{"compound": "Sn4C3Ge", "space_group": "P3m1, #156", "system": "+0.75% (11-20) biaxial strain", "method": "DFT (LDA)", "density of states within about 0.2 eV of the Fermi level [states/eV per atom]": 0.170, "energy relative to the unstrained cell [meV/atom]": 1.455, "mean in-plane stress, positive in tension [GPa]": 1.563}
{"compound": "Hf4C3N", "space_group": "R-3m, #166", "method": "DFT (PBE)", "density of states within about 0.2 eV of the Fermi level [states/eV per atom]": 0.147}
{"compound": "orthorhombic Ni3Sb", "method": "DFT (PBEsol)", "density of states within about 0.2 eV of the Fermi level [states/eV per atom]": 0.783}
{"compound": "VZn2Al", "space_group": "P4/mmm", "system": "-3% biaxial strain in the (100) plane, other dimensions held", "method": "DFT (r2SCAN)", "density of states within about 0.2 eV of the Fermi level [states/eV per atom]": 0.286, "mean Fermi velocity [10⁵ m/s]": 5.110}
{"compound": "AuCuSn2", "space_group": "P-3m1, #164", "method": "revPBE", "density of states within about 0.2 eV of the Fermi level [states/eV per atom]": 0.339, "mean Fermi velocity [10⁵ m/s]": 11.07}
{"compound": "PdCuSn8", "space_group": "C222, #21", "system": "uniaxial [100] strain of -2.4%", "method": "PW91", "density of states within about 0.2 eV of the Fermi level [states/eV per atom]": 0.412}
{"compound": "rock-salt germanium carbide", "space_group": "Fm-3m, #225", "method": "r2SCAN+rVV10", "remark": "doubtful", "density of states within about 0.2 eV of the Fermi level [states/eV per atom]": 0.404}
{"compound": "W4Mo", "space_group": "R-3m, #166", "system": "-1% (0001) biaxial strain", "method": "DFT (PBE)", "density of states within about 0.2 eV of the Fermi level [states/eV per atom]": 0.456}